{"compound": "CuP₁₀", "space_group": "P-1, triclinic", "method": "the study of doping limits (r2SCAN+rVV10, against HSE06's band edges)", "CBM energy minus n-type Fermi-level pinning energy [eV]": 0.35, "p-type doping limit relative to the valence band maximum [eV]": 0.38}
{"compound": "ZrTaCo₄", "space_group": "F-43m, cubic", "system": "(111) surface", "method": "r²SCAN", "surface energy σ [J/m^2]": 2.55}
{"compound": "Zr₃Mn₂Ni₄", "space_group": "P-1, triclinic", "system": "(011) surface", "method": "r²SCAN", "surface energy σ [J/m^2]": 2.09}
{"compound": "BiSiTe₃", "space_group": "P-31m, trigonal", "method": "r2SCAN+rVV10", "lowest energy change on exchanging the positions of two dissimilar atoms [eV]": 1.68}
{"compound": "CsLuZnS₃", "space_group": "Cmcm, orthorhombic", "method": "HSE06", "calculated electronic band gap [eV]": 3.67}
{"compound": "ScIn(BO3)2", "space_group": "R-3", "method": "r²SCAN", "ε_STH − ε_VBM [eV]": 1.71, "hole self-trapping energy [eV]": 0.54}
{"compound": "Ga15Sn8TaO32", "space_group": "P1", "method": "r²SCAN", "mean atomic volume [A^3/atom]": 15.2}
{"compound": "ZrMoCr", "space_group": "Imma, orthorhombic", "method": "r²SCAN", "magnetic moment per atom [μB/atom]": 0.00}
{"compound": "Cu₁₆Hg₇ReSi₈Te₂₄S₈", "space_group": "Cm, monoclinic", "method": "r2SCAN+rVV10", "density ρ [g cm⁻³]": 6.38, "energy above the convex hull of competing phases [meV atom⁻¹]": 102, "atomization energy per atom [eV/atom]": 3.31, "DOS at the Fermi level [per eV per atom]": 0.03}
{"compound": "CuGeAsTe", "space_group": "Pmn21", "method": "HSE06", "calculated electronic band gap [eV]": 0.00}
{"compound": "Y3InO6", "space_group": "Ia-3", "method": "the study of doping limits (r2SCAN, against HSE06's band edges)", "p-type doping limit relative to the valence band maximum [eV]": 0.79, "CBM energy minus n-type Fermi-level pinning energy [eV]": 0.02}
{"compound": "Rb₂TiTeO₆", "space_group": "Fm-3m, cubic", "method": "HSE06", "calculated electronic band gap [eV]": 2.68}
{"compound": "hetaerolite (zinc manganite)", "method": "HSE06 (on a learned potential's structures, which DFT didn't relax again where its forces were small, with any size correction from that potential's own relaxations, and in HSE06's lattice)", "remark": "here with no correction for the supercell's size", "HSE06-calculated migration energy Em of Cu_i along the easiest route [eV]": 0.267}
{"compound": "ZrAsSe", "space_group": "Immm, orthorhombic", "method": "r²SCAN", "mean atomic volume [A^3/atom]": 20.6}
{"compound": "Zn₂SiSe₄", "space_group": "I-4, tetragonal", "method": "G0W0 with spin-orbit coupling", "calculated electronic band gap [eV]": 3.15}
{"compound": "Li2HfI6", "space_group": "R-3", "system": "(11-26) surface", "method": "r2SCAN+D4", "surface energy σ [J/m^2]": 0.16}